First-principles data

gas-phase reaction Sn(iPr)(NMe2)3 + H2O → Sn(NMe2)3(OH) + C3H8 by PBE0-D3(BJ) (remark: not checked against measurements; the barrier from the reactants' complex may be much higher) => one-step activation enthalpy at 298 K relative to the separated reactants 131.5 kJ mol⁻¹, entropy change from separated reactants to the transition state of one step (298 K, 1 bar) -153 J/(mol K)
gas-phase abstraction Ir(EtCp)(chd) + OH → Ir(cyclo[C(CHCH3)CHCHCHCH])(chd) + H2O, chd: 1,3-cyclohexadiene by r²SCAN-D4//ωB97X-D3(BJ) (remark: the same calculation in ωB97M-V missed its lab check on activation energies) => activation enthalpy at 298 K relative to the separated reactants on the doublet surface -45.8 kJ mol⁻¹